First-principles data

When H2 adsorbed on amorphous SiO2 with 4.1 OH per nm², carrying the product of O-H* + MoOCl4 → O-MoOCl3* + HCl (1.45 nm² cell) is calculated with ωB97M-V//r2SCAN+rVV10 (remark: not checked against measurements; one patch of a glass that a learned potential made; the slab has a lower form), the molecular adsorption energy, E(surface + molecule) − E(surface) − E(molecule) is -0.03 eV.
We ran rev-vdW-DF2//r2SCAN+rVV10 on tetraisopropoxohafnium adsorbed on a full inhibitor layer of aniline (bound by aniline → C6H6N* + ½ H2; 5.4 per nm²) on clean Cu(111) surface (slab cell with a surface area of 1.48 nm²) (remark: not checked against measurements) and found that its molecular adsorption energy, E(surface + molecule) − E(surface) − E(molecule) is -0.73 eV.